First-principles data

CaAg4Zn8 (I4/mmm) by DFT (r2SCAN) → bulk modulus 83 GPa
Pd2HfTe3 (P21/m) by r²SCAN+rVV10 → number of 5p electrons per tellurium atom in filled states 4.2, occupied Te 5p band center relative to the Fermi level -2.87 eV